Simulation summary

We ran GGA-PBEsol on ThBi [#194] (remark: without LO-TO splitting) and found that its highest-frequency Γ mode without LO–TO splitting is 127 cm-1.
We ran LDA on ZrMnIrGe [F-43m] (remark: without LO-TO splitting) and found that its highest-frequency Γ mode without LO–TO splitting is 228 cm-1.
We ran rVV10 on C4H6Cl10Si4 [#2] (at 4 GPa) (remark: without LO-TO splitting) and found that its highest-frequency Γ mode without LO–TO splitting is 3021 cm-1.
We ran SevenNet-l3i5 (machine-learned potential) on Mn3AlB4 [#47] (remark: doubtful: it relaxed to a cell whose proportions differ from the given one's by over 8%; without LO-TO splitting) and found that its highest-frequency Γ mode without LO–TO splitting is 874 cm-1.
When BaCuSi2 [#63] is calculated with PET-OMat-S (machine-learned potential) (remark: without LO-TO splitting), the highest-frequency Γ mode without LO–TO splitting is 330 cm-1.
We ran rev-vdW-DF2 on Sb4S3 [#166] (remark: without LO-TO splitting) and found that its highest-frequency Γ mode without LO–TO splitting is 250 cm-1.
When Si [#12] is calculated with PET-OMat-S (machine-learned potential) (remark: without LO-TO splitting), the highest-frequency Γ mode without LO–TO splitting is 522 cm-1. Experiment gives Si (Fd-3m) a highest zone-centre phonon of 520 cm⁻¹ (Raman scattering).
When Sb3Se3O2 [I4/mmm] is calculated with MACE-MPA-0+D3(BJ) (machine-learned potential) (remark: without LO-TO splitting), the highest-frequency Γ mode without LO–TO splitting is 346 cm-1.
When Pb2CaNBi [#123] is calculated with PET-OMat-S (machine-learned potential) (remark: without LO-TO splitting), the highest-frequency Γ mode without LO–TO splitting is 365 cm-1.
We ran GGA-PBEsol on Ga4AlAs5 [#82] (+1.5% biaxial strain in the (001) plane, other dimensions held) (remark: without LO-TO splitting) and found that its highest-frequency Γ mode without LO–TO splitting is 332 cm-1.
When Rh5GaP [#123] is calculated with GGA-PBEsol (remark: without LO-TO splitting), the highest-frequency Γ mode without LO–TO splitting is 361 cm-1.
We ran PET-OMAD-S (machine-learned potential) on TaTcIrIn [#131] (remark: without LO-TO splitting) and found that its highest-frequency Γ mode without LO–TO splitting is 247 cm-1.
When Ti5Rh3 [Im-3m] is calculated with GGA-PBEsol (remark: without LO-TO splitting), the highest-frequency Γ mode without LO–TO splitting is 285 cm-1.
When α-KrF2 (at 4 GPa) is calculated with rVV10 (remark: without LO-TO splitting), the highest-frequency Γ mode without LO–TO splitting is 474 cm-1.
We ran GGA-PBEsol on LiTiCoSn [#216] (remark: without LO-TO splitting) and found that its highest-frequency Γ mode without LO–TO splitting is 461 cm-1.
We ran SevenNet-0 (machine-learned potential) on BaLi4Y4 [I4/mmm] (remark: without LO-TO splitting) and found that its highest-frequency Γ mode without LO–TO splitting is 222 cm-1.